At the OFR2 level, rhombohedral LiLuSi₂O₆ (R-3) shows an E_form of -2.8 eV per atom.

At the MS-PBEl level, orthorhombic TaAlRu₃ (Cmcm) shows a density of states within about 0.2 eV of the Fermi energy of 0.530 states/eV per atom.

At the PBEsol+DMFT level, hexagonal TiCoGe (P-62m) ((0001)-plane biaxial strain: +1.2%) shows a maximum long-time d-shell magnetic moment in the paramagnetic phase of 0.274 Bohr magnetons, a largest instantaneous d-shell moment m_inst of 1.615 Bohr magnetons and a quasiparticle mass enhancement of 1.412.

At the M06-2X level, monoclinic Cu₂CdSnS₂Se₂ (C2) ((001)-plane biaxial strain: +0.75%) shows a computed direct gap Eg,dir of 3.650 eV.

At the mBEEF level, trigonal Mo₂SnS₆ (P-3m1) (lattice parameters set to Hf₂SnS₆ values) shows a computed energy band gap of 0.0 eV.

According to DFT (PBEsol), rhombohedral Li₂Hg₂PSb (R3m) has a compression modulus of 49 GPa.

According to DFT (r2SCAN), orthorhombic NaCd₂InSe₂S₂ (Fmm2) has a min. optical phonon freq. at Γ (imag. as negative) of 52.71 cm⁻¹, an average ε∞ of 5.240 and an isotropically averaged refractive index n(λ → ∞) of 2.289.

According to optPBE-vdW, trigonal HfSn₃S₆Te₂ (P3m1) has a density of states within about 0.4 eV of the Fermi energy of 0.237 states/eV per atom.